Simulation summary

Q: What does DFT (r2SCAN) give for As2O5 in P41212 (at 300 K)?
A: The median mean free path of heat-carrying phonons is 18 nm, the median group velocity of heat-carrying phonons is 3.0 km s⁻¹ and the median relaxation time τ of the heat carriers is 6.1 ps.

Q: What does DFT (r2SCAN) give for the silver tantalum oxide AgTa3O8 in Ibam, orthorhombic (at a temperature of 300 K)?
A: The median mean free path of heat-carrying phonons is 3.5 nm, the median group velocity of heat-carrying phonons is 2.3 km s⁻¹ and the median relaxation time τ of the heat carriers is 1.9 ps.

Task: estimate the r²SCAN+U result for MnFeSbO6 in P4_2nm, tetragonal (at a temperature of 600 K).
Answer: median mean free path of heat-carrying phonons 34 nm, median group velocity of heat-carrying phonons 4.1 km s⁻¹ and median relaxation time τ of the heat carriers 7.2 ps

Q: What does DFT (r2SCAN) give for stibiocolumbite (NbSbO4) (at a temperature of 600 K)?
A: The median mean free path of heat-carrying phonons is 1.8 nm, the median group velocity of heat-carrying phonons is 2.1 km s⁻¹ and the median relaxation time τ of the heat carriers is 1.1 ps.

Q: What does DFT (r2SCAN) give for Ca3(BO3)P in P6_3/mmc, hexagonal (at a temperature of 600 K)?
A: The median mean free path of heat-carrying phonons is 7.2 nm, the median group velocity of heat-carrying phonons is 3.5 km s⁻¹ and the median relaxation time τ of the heat carriers is 2.1 ps.

Task: estimate the DFT (r2SCAN) result for the barium bismuth oxide Ba2Bi2O7 in Imma, orthorhombic (at a temperature of 300 K).
Answer: median mean free path of heat-carrying phonons 38 nm, median group velocity of heat-carrying phonons 2.4 km s⁻¹ and median relaxation time τ of the heat carriers 13 ps

Task: estimate the DFT (r2SCAN) result for the barium phosphide Ba3P14 in P2_1/c, monoclinic (at a temperature of 600 K).
Answer: median mean free path of heat-carrying phonons 7.2 nm, median group velocity of heat-carrying phonons 1.7 km s⁻¹ and median relaxation time τ of the heat carriers 4.2 ps

Task: estimate the DFT (r2SCAN) result for Li3Gd(BO3)2 in P21/c (at 300 K).
Answer: median mean free path of heat-carrying phonons 33 nm, median group velocity of heat-carrying phonons 3.0 km s⁻¹ and median relaxation time τ of the heat carriers 11 ps

Task: estimate the DFT (r2SCAN) result for the copper tantalum niobium selenide Cu6TaNbSe8 in F-43m, cubic (at a temperature of 300 K).
Answer: median mean free path of heat-carrying phonons 150 nm, median group velocity of heat-carrying phonons 1.9 km s⁻¹ and median relaxation time τ of the heat carriers 74 ps

Task: estimate the DFT (r2SCAN) result for hexagonal zinc metatitanate (at a temperature of 600 K).
Answer: median mean free path of heat-carrying phonons 12 nm, median group velocity of heat-carrying phonons 3.8 km s⁻¹ and median relaxation time τ of the heat carriers 2.7 ps

Task: estimate the DFT (r2SCAN) result for Li5TcO6 in C2/m (at 300 K).
Answer: median mean free path of heat-carrying phonons 14 nm, median group velocity of heat-carrying phonons 4.0 km s⁻¹ and median relaxation time τ of the heat carriers 3.5 ps

Task: estimate the r²SCAN+U result for ZnCoO3 in C2/c (at 600 K).
Answer: median mean free path of heat-carrying phonons 47 nm, median group velocity of heat-carrying phonons 3.4 km s⁻¹ and median relaxation time τ of the heat carriers 12 ps